Simulation summary

With revPBE, we obtain for a sheet of YInTe2Cl2 (+1.2% biaxial strain in its plane) (remark: doubtful) an electron affinity χ of 3.88 eV.

With optB88-vdW, we obtain for a two-dimensional crystal of GeSb2SeTe3 (isotropic in-plane strain of +4%) (remark: doubtful) an electron affinity χ of 4.78 eV.

Calculations on a two-dimensional crystal of GaFeO2Cl2 with LDA (remark: doubtful) yield an electron affinity χ of 6.25 eV.

With PBE0@PBE, we obtain for a sheet of InTe an electron affinity χ of 3.59 eV.